Simulation summary

## bare Cu(100), ordered monolayer of the phosphonic acid C6H7O3P (R-PO(OH)2 → RPO3* + H2, R = phenyl)
optB88-vdW on rev-vdW-DF2 geometries results
remark: this kind of calculation missed its lab check
surface density that minimises the energy per adsorbed molecule (3.94, 4.51 and 5.26 compared): 3.94 molecules/nm²

## clean Ag(111), ordered monolayer of the thiol C6H6S (R-SH → RS* + ½ H2, R = phenyl)
optB88-vdW on rev-vdW-DF2 geometries results
remark: this kind of calculation missed its lab check; without the metal adatoms that real thiolates bind
surface density that minimises the energy per adsorbed molecule (3.47, 3.97 and 4.63 compared): 3.47 molecules/nm²

## adsorbate-free monoclinic HfO2(-111) surface, ordered monolayer of the thiol C10H5F17S (R-SH → RS* + H*, R = 1H,1H,2H,2H-perfluorodecyl, H* on a surface anion)
r2SCAN+rVV10 on rev-vdW-DF2 geometries results
remark: this kind of calculation missed its lab check; at one density or more, protons moved, so the layer isn't quite the equation's product
packing density with the lower energy per molecule (2.29 vs. 3.44): 2.29 molecules/nm²

## bare Ru(0001), ordered monolayer of the carboxylic acid C12H24O3 (R-COOH → RCOO* + ½ H2, R = 11-hydroxyundecyl)
rev-vdW-DF2 results
remark: this kind of calculation missed its lab check
surface density that minimises the energy per adsorbed molecule (3.97, 4.54 and 5.29 compared): 4.54 molecules/nm²